| Compound | Case | Functional | Remark | Result |
|---|---|---|---|---|
| baddeleyite-type hafnium dioxide | N_O–Li_i, charge -1, spin 1/2, on the O site with 4 Hf at a mean 2.20 Å, about C1 symmetry, nucleus: Hf with 7 O at 2.04 to 2.26 Å, 5.76 Å from the atom with the most spin | PBEsol on HSE06 geometries | this charge is never the stable one | Voronoi spin population of the atom 0.019 electrons |
| zircon (ZrSiO4) | Al_Si–H_i, charge -1, spin 1/2, about C1 symmetry, nucleus: Zr with 8 O at 2.17 to 2.34 Å and 1 H at 2.49 Å, with the most spin | HSE06 | hardly checked against measurements for such a metal; this charge is never the stable one; much of the isotropic part may be the PAW potential's error; the isotropic part is numerically unsure by about 3 MHz; the orbital term is left out, and may be large; the isotropic part lacks core polarization | ⁹¹Zr hyperfine interaction tensor eigenvalue closest to zero 123 MHz; ⁹¹Zr principal hyperfine coupling constant of intermediate magnitude 138 MHz; ⁹¹Zr hyperfine interaction tensor eigenvalue of greatest magnitude 211 MHz |